Crystal & Symmetry & Case & Theory & Remark & Result \\
\hline
Sr$_2$ZrTaO$_6$ & Fm-3m & - & r²SCAN & - & density 6.597 g/cm³; mean distance to the nearest neighbour 2.187 Å; lattice constant a 8.179 Å; mean distance from Sr to its 12 nearest neighbours 2.892 Å \\
Sc$_2$InAlN$_4$ & P4/mmm & - & r²SCAN & - & volume 11.1 Å³/atom \\
Sr$_2$Pt$_2$GaAl & Ibam & - & HSE & - & density of states within about 0.4 eV of the Fermi level 0.459 states/eV per atom \\
LaCoGeN & P4/nmm & (100) surface, 7.6 Å film & HSE & - & calculated band gap 0.00 eV \\
ZrPt$_5$As & P4/mmm & - & r²SCAN & - & density of states within about 0.4 eV of the Fermi level 0.398 states/eV per atom \\
2H-NbS2 & P63/mmc & Ge substituting for S, 1 in 16 & rev-vdW-DF2 & doubtful: it includes the strain energy of another functional's geometry & substitution energy 2.30 eV \\
SrCu$_2$Se$_2$ & P-3m1 & (11-20)-oriented surface, 4.1 Å thick & r²SCAN & - & electron affinity 2.30 eV \\
Ta$_4$Cr$_7$Mo & C222$_1$ & middle impurity pair & SCAN+rVV10 & doubtful: it includes the strain energy of another functional's geometry & interaction energy of the pair (negative for attraction) -0.047 eV \\